W native oxide (a-WO<sub>3</sub> model, OH coverage 4.1 nm⁻²) versus a-HfO<sub>2</sub> (OH coverage 6.7 nm⁻²), initial uptake of MoO2Cl2 after the inhibitor butanethiol (100 Pa; a layer with a one-molecule gap in each cell wherever it stays), precursor at 10 Pa by transition-state theory on ωB97M-V//r2SCAN+rVV10 (no better than guessing on published processes) (remark: r2SCAN+rVV10 missed its lab check on sticking probabilities; first steps on ideal surfaces, not a film's selectivity; one patch of a glass that a learned potential made; the limits are for a further step that takes 1 s or no time; this approach missed its lab check on selectivity; uptake on oxidised W is rough) -> lower bound on log₁₀(r_W,ox/r_HfO<sub>2</sub>) for oxidized W at 250 °C -3.0, upper limit of the base-10 logarithm of the uptake rate on oxidised tungsten relative to HfO<sub>2</sub> at 250 °C -1.9
phenol adsorbed on bare α-Al2O3(0001), coverage 0.73 per nm², intact by r2SCAN+rVV10 -> d<sub>min</sub>(O_ads-Al_surf) 2.01 Å, largest Δd(C-O) on adsorption 0.047 Å, largest-magnitude change in C-C bond length on adsorption (signed) 0.013 Å
monoclinic ZrO<sub>2</sub>(-111), hydroxylated (4.5 bridging OH per nm²), reaction O-[C4H12NSi]* + Hf(NMe2)4 → O-Hf(NMe2)3* + [C4H12NSi]NMe2* (Hf(NMe2)4 = tetrakis(dimethylamido)hafnium) at a full inhibitor layer of bis(dimethylamino)dimethylsilane (bound by SiMe2(NMe2)2 + H* → SiC4H12N* + C2H7N; 2.3 per nm²), less one molecule per cell,, 1.33 nm² cell by ωB97M-V//r2SCAN+rVV10 (remark: not checked against measurements; an unconfirmed saddle) -> E<sub>TS</sub> relative to the separated reactants 1.62 eV, transition-state energy relative to the adsorbed state 3.92 eV
amorphous multicomponent oxide with In, Ga and Zn cations in a mole ratio of 1:4:1, O atom (bonded to 3 Ga and 1 Zn; to 1 In and 2 Ga without the defect; 3.34 Å from the defect) at an O vacancy holding one H (charge -1; as H on metal; the missing O was bonded to 3 Ga; nearest metals Ga at 1.8 Å, Ga at 2.0 Å, Ga at 2.3 Å, In at 2.8 Å and Ga at 2.9 Å) by r2SCAN (remark: such values missed their lab check; a learned potential made the glass; metals trap two of the electrons, and in HSE06 such forms are almost never as stable as charge +1; includes a lasting rearrangement of the glass) -> ¹⁷O NMR quadrupolar coupling parameter C_Q -3.51 MHz, quadrupolar asymmetry parameter η<sub>Q</sub> 0.77
a single Au adatom on bare TiN(100) by r2SCAN+rVV10 (remark: the program warned about an electronic state) -> nearest-neighbor Ti distance at the saddle point of the minimum-barrier hop 2.59 Å, transition-state height above the clean surface's topmost atom, for the lowest-barrier hop 2.41 Å, Bader charge at the transition state for the most favourable hop -0.61 e, magnitude of the adatom's Hirshfeld spin moment at the transition state of the lowest-barrier hop 0.00 Bohr magnetons
the reaction Si3H8* → SiH3SiHSiH3* + H* on Si-terminated C49-TiSi2(021) (axes a < c < b) by rev-vdW-DF2 (remark: this method missed its lab check; further bonds break past the saddle) -> transition-state energy referenced to the vapor-phase reactant -1.01 eV
gas-phase dissociative electron attachment e⁻ + MeSH → CH3⁻ + SH, parent molecule: methanethiol by CCSD(T)//ωB97X-D3(BJ) (remark: not checked against measurements) -> thermodynamic threshold energy at 0 K 3.04 eV
beta-Ga2O3 [C2/m], interstitial C, net spin 0 μB at charge +4 and 1 μB at charge +3 by HSE06 (remark: one charge is never the lowest (negative U); from an extrapolated curve; such barriers missed their lab check, and real ones can be far lower) -> electron capture barrier E<sub>b</sub> (classical, CCD, initial charge state q = +4) 0.05 eV, nonradiative electron capture barrier in the Marcus approximation, charge state +4 before capture 0.05 eV
CFCOH(a) → CFCO(a) + H(a) on the Rh(211) facet by harmonic transition-state theory on rev-vdW-DF2 (remark: this method missed its lab check on barriers) -> decadic logarithm of the forward rate coefficient in s⁻¹ at 200 °C 6.2, decadic logarithm of the forward rate coefficient in s⁻¹ at 300 °C 7.4, decadic logarithm of the forward rate coefficient in s⁻¹ at 400 °C 8.3, log10 k<sub>b</sub> (s⁻¹ per site, unit coverages) at 300 °C 3.5, log10 of the fraction of gas-phase collisions with the surface that lead to reaction at 300 °C 0.0
the aqueous equilibrium [Zn(C6H4O2)(H2O)4] + C6H4O2²⁻ ⇌ [Zn(C6H4O2)2]²⁻ + 4 H2O, ligand, in any protonation state: catecholate by LC-ωPBE-D3(BJ)/SMD//B3LYP-D4 with no outer waters (remark: the same calculation in ωB97M-V/SMD missed its lab check; the method's mean absolute error on like measurements is 8.8 log units) -> base-10 logarithm of the binding constant K at 25 °C 26.3
fragmentation of a free PbF molecule into the Pb⁻ anion and atomic fluorine upon electron capture by ωB97M-V//ωB97X-D3(BJ) (remark: not checked against measurements) -> thermodynamic threshold energy at 0 K 3.71 eV
Si(100)-(2×1) with one OH and one H coadsorbed on each dimer in a non-alternating arrangement along the row, Al atom (bonded to H and 2 C, and to O of the surface) of intact adsorbed AlHMe2, coverage 0.85 per nm² by r2SCAN on r2SCAN+rVV10 geometries -> Bader effective charge of aluminum in the ground state 2.30 e, QTAIM charge of Al in the presence of the core hole, including the hole's charge 2.37 e, ΔN<sub>Bader</sub> of the adsorbate (core-hole state minus ground state, overestimates charge transfer) 0.17
amorphous form of InGaZnO<sub>4</sub>, O atom (bonded to 2 In and 2 Zn; 2.86 Å from the defect) at an O vacancy holding one H (charge +1; as H on metal; the missing O was bonded to 1 In, 1 Ga and 2 Zn; nearest metals Zn at 2.1 Å, Ga at 2.1 Å, In at 2.1 Å, Zn at 2.3 Å and Zn at 3.3 Å) by LAK on r2SCAN geometries (remark: such values missed their lab check; a learned potential made the glass; the sign means little, as η is near 1) -> ¹⁷O NMR quadrupolar coupling parameter C_Q -1.73 MHz
L12 Ni<sub>3</sub>Sn, r2SCAN structure by PBEsol -> ballistic conductance per unit area across the (001) plane 0.215 ×10¹⁵ S/m², ballistic conductance per unit area across the (110) plane 0.237 ×10¹⁵ S/m², ballistic conductance per unit area across the (111) plane 0.237 ×10¹⁵ S/m²
gaseous Ru(CO), name: carbonylruthenium by ωB97X-D3(BJ) -> harm. freq. (mode 1/4, ascending) 376 cm-1, harm. freq. (mode 2/4, ascending) 377 cm-1, harm. freq. (mode 3/4, ascending) 545 cm-1, harm. freq. (mode 4/4, ascending) 2048 cm-1
organosilicate glass (SiCOH) with two methyl groups to three Si (modelled as Si27C18O45H54), one CO2 molecule, at one cell's lowest site, centred 2.54 Å from the nearest atom of the undisturbed glass, closest contact O to H 2.63 Å by PBE0-D3(BJ) on r2SCAN+rVV10 geometries (remark: not checked against measurements; the glass is a bond-switching model) -> energy of solution from the gas phase (negative if energetically favourable) -0.43 eV